| Crystal | Symmetry | Case | Functional | Remark | Result |
|---|---|---|---|---|---|
| MoVB2 | #109 | - | GGA-PBE | - | mass density 7.171 g/cm^3; average nearest-neighbor distance 2.057 Å; cell parameter a 3.066 Å; c-axis lattice parameter 16.61 Å; average nearest-neighbor distance at the 6-coordinate V site 2.269 Å |
| GaBi | #216 | lattice fixed to that of GaSb | GGA-PBEsol | doubtful | DOS within ~0.2 eV of EF 0.069 states/eV per atom |
| β′-ZnAg | - | - | GGA-PBEsol | - | DOS within ~0.2 eV of EF 0.249 states/eV per atom; average vF 14.09 10⁵ m/s |
| CrSi2 | #225 | - | WC | - | wavenumber of the lowest-lying optical phonon at the Brillouin zone centre (negative if imaginary) 248.1 cm-1 |